crystal & symmetry & system & functional & remark & result \\
\hline
Ti₃SiC₂ & P6₃/mmc & substitutional W on the Ti site (W_Ti), most favorable crystallographically distinct site & r²SCAN & not checked against measurements & solution energy of W relative to bulk W and bulk Ti 1.27 eV \\
an extra K atom in hydrogenated amorphous silicon nitride (SiN:H) with 20% H & - & charge +1, Fermi level at mid-gap, mean over cells' lowest sites & PBEsol on r²SCAN geometries & not checked against measurements; the glass is a bond-switching model; the guest binds to a flaw of the glass in some cells & E_sol (ref. bulk K) -1.17 eV; insertion energy relative to an isolated K atom -2.09 eV \\